DFT results

revPBE run on L10 NiFe, +1.5% strain applied along the [001] axis finished: density of electronic states g(E) within roughly 0.2 eV on either side of the Fermi level = 0.629 states/eV per atom, mean Fermi velocity ⟨vF⟩ = 4.616 10⁵ m/s, degree of spin polarisation around EF = -43.57 %, largest single-site spin moment (m_max) = 2.665 Bohr magnetons [measured: unstrained Fe0.5Ni0.5 (alloy, Fm-3m): ordered moment 2.54 μB (single crystal, for Fe, 300 K, disordered, neutron scattering)]
r2SCAN meta-GGA run on Lu8Te (P-62m), -1% uniaxial strain along [11-20] finished: density of electronic states g(E) within roughly 0.2 eV on either side of the Fermi level = 0.833 states/eV per atom, total energy per atom referenced to zero strain = 0.782 meV/atom, uniaxial tensile stress (negative in compression) = -0.894 GPa
GGA-PBEsol run on VNb2WC4 (Pmm2), on the lattice of TaNb2WC4 finished: density of electronic states g(E) within roughly 0.2 eV on either side of the Fermi level = 0.733 states/eV per atom
RPBE run on Au5Sn (R32) finished: density of electronic states g(E) within roughly 0.2 eV on either side of the Fermi level = 0.280 states/eV per atom
DFT-LDA run on Ti2VMoN4 (Cm), ε_biax = +1.2% in the (010) plane finished: density of electronic states g(E) within roughly 0.2 eV on either side of the Fermi level = 0.477 states/eV per atom
GGA-PBE run on Co2PtPd (I4/mmm) finished: density of electronic states g(E) within roughly 0.2 eV on either side of the Fermi level = 1.216 states/eV per atom, mean Fermi velocity ⟨vF⟩ = 2.986 10⁵ m/s, degree of spin polarisation around EF = -70.94 %, largest single-site spin moment (m_max) = 1.908 Bohr magnetons, Drude plasma energy ħω_p averaged over directions = 6.177 eV, basal-plane Drude plasma energy ħω_p = 6.236 eV
GGA-PBE run on Zn2PbSb (Pm) finished: density of electronic states g(E) within roughly 0.2 eV on either side of the Fermi level = 0.403 states/eV per atom, mean Fermi velocity ⟨vF⟩ = 9.362 10⁵ m/s
GGA-PBEsol run on CoAl3 (P4/mmm) finished: density of electronic states g(E) within roughly 0.2 eV on either side of the Fermi level = 0.377 states/eV per atom, mean Fermi velocity ⟨vF⟩ = 4.933 10⁵ m/s
DFT-LDA run on TiCoNi2Al2 (Amm2), +1.6% strain applied along the [010] axis finished: density of electronic states g(E) within roughly 0.2 eV on either side of the Fermi level = 0.686 states/eV per atom
GGA-PBEsol run on Sr2TiNbO6 (P4/mmm), +1.5% shear strain between [110] and [001] finished: density of electronic states g(E) within roughly 0.2 eV on either side of the Fermi level = 0.208 states/eV per atom, total energy per atom referenced to zero strain = 0.757 meV/atom, shear component of the stress tensor = 1.303 GPa
WC run on La2AlRuO6 (P4/mmm), at a pressure of 6 GPa finished: density of electronic states g(E) within roughly 0.2 eV on either side of the Fermi level = 0.336 states/eV per atom
GGA-PBE run on yuanjiangite (AuSn), ε_biax = +3% in the (10-10) plane finished: density of electronic states g(E) within roughly 0.2 eV on either side of the Fermi level = 0.346 states/eV per atom, mean Fermi velocity ⟨vF⟩ = 10.95 10⁵ m/s
GGA-PBE run on NiSi (Pmmn), -2.4% strain applied along the [010] axis finished: density of electronic states g(E) within roughly 0.2 eV on either side of the Fermi level = 0.301 states/eV per atom, mean Fermi velocity ⟨vF⟩ = 5.546 10⁵ m/s, total energy per atom referenced to zero strain = 0.088 meV/atom, uniaxial tensile stress (negative in compression) = -0.005 GPa
PBEsol+D3(BJ)+SOC run on GaS (P6_3/mmc), atoms initially in the NiAs-type arrangement finished: density of electronic states g(E) within roughly 0.2 eV on either side of the Fermi level = 0.299 states/eV per atom, mean Fermi velocity ⟨vF⟩ = 7.559 10⁵ m/s
GGA-PBEsol run on InAgO (P4/mmm) finished: density of electronic states g(E) within roughly 0.2 eV on either side of the Fermi level = 0.189 states/eV per atom, mean Fermi velocity ⟨vF⟩ = 6.351 10⁵ m/s
DFT-LDA run on Sr3Zr3In2N2 (P-4m2) finished: density of electronic states g(E) within roughly 0.2 eV on either side of the Fermi level = 0.577 states/eV per atom
GGA-PBE run on CuAuO2 (R-3m), at the lattice parameters of CuScO2 finished: density of electronic states g(E) within roughly 0.2 eV on either side of the Fermi level = 0.759 states/eV per atom, mean Fermi velocity ⟨vF⟩ = 2.296 10⁵ m/s
GGA-PBEsol run on CdAl2CGe (P3m1) finished: density of electronic states g(E) within roughly 0.2 eV on either side of the Fermi level = 0.302 states/eV per atom
GGA-PBE run on Hf2Ni2Al (P4/mbm), biaxially strained by +1.6% in the (001) plane, cell otherwise fixed finished: density of electronic states g(E) within roughly 0.2 eV on either side of the Fermi level = 0.638 states/eV per atom, total energy per atom referenced to zero strain = 7.327 meV/atom, mean in-plane stress σ∥ (positive = tensile) = 4.702 GPa
WC run on InNaO (P4/mmm) finished: density of electronic states g(E) within roughly 0.2 eV on either side of the Fermi level = 0.213 states/eV per atom, mean Fermi velocity ⟨vF⟩ = 5.803 10⁵ m/s
PBE+D3 run on InBP2 (P3m1), at the lattice parameters of GaBP2 finished: density of electronic states g(E) within roughly 0.2 eV on either side of the Fermi level = 0.154 states/eV per atom, mean Fermi velocity ⟨vF⟩ = 3.386 10⁵ m/s
DFT-LDA run on GeSi4C4Sn (P3m1), ε_biax = +1% in the (10-10) plane finished: density of electronic states g(E) within roughly 0.2 eV on either side of the Fermi level = 0.104 states/eV per atom
GGA-PBE run on cubic SrVO3 (Pm-3m), -0.5% biaxial strain in the (111) plane finished: density of electronic states g(E) within roughly 0.2 eV on either side of the Fermi level = 0.306 states/eV per atom, largest single-site spin moment (m_max) = 0.001 Bohr magnetons
GGA-PBE run on TaNbSe5 (Pm) finished: density of electronic states g(E) within roughly 0.2 eV on either side of the Fermi level = 0.628 states/eV per atom